LaIrGe, (001)-oriented film, thickness ≈ 10 Å, indices referred to the ordered cell, Sc substituted for the outermost La by MS1 → electron work function 4.2 eV
Li2BaCaP2 (P-3m1), (11-20) surface, 6.6 Å film by r2SCAN+SOC → IP 3.5 eV
cubic ScNiSn (F4̄3m, cubic), Ni-site Au, site fraction 1/8 by r²SCAN → a-axis lattice constant 6.183 Å, average distance from the impurity site to the 8 nearest atoms 2.805 Å, volume change per atom 2.208 %
monoclinic Ca₄Zn₃Cu₃Al₂ (Pm, monoclinic) by LDA (remark: doubtful: it includes the strain energy of another functional's geometry) → mixing energy relative to Ca₂Zn₃Al and Ca₂Cu₃Al in the P63/mmc structure -2.013 meV/atom
Cs2MgCl4 (I4/mmm) by LAK → calculated minimum direct band gap 5.704 eV
(101)-oriented tetragonal Li₆S₂Se surface (I4/mmm, tetragonal), 11.9 Å thick layer by PBEsol → surface energy γ 0.5 J/m²
Ga2Al2As3Bi (Cm) by PBEsol → volume 25 Å3/atom
tetragonal MgZr₂In (P4/mmm, tetragonal) by LDA → DOS within ~0.4 eV of E_F 0.855 states/eV per atom
monoclinic SnGe₅Si₈ (Cm, monoclinic), neutral vacant Ge site (next to 1 Ge, 1 Si and 2 Sn), relative to the pure elements, supercell of 42 atoms by HSE06 (remark: doubtful: it includes the strain energy of another functional's geometry) → defect formation energy 2.2 eV
tetragonal LaZnSi (I4̄m2, tetragonal) by MACE-MPA-0 (machine-learned potential) → heat of formation -0.6 eV per atom
TiMoNi2Al4 (Pmm2), neutral Mo-on-Ti antisite, 32-atom cell by PBEsol → DOS within ~0.4 eV of E_F 0.601 states/eV per atom
Bi2S2Se (R-3m) by LDA (remark: without LO-TO splitting) → ω_max(Γ) 251 1/cm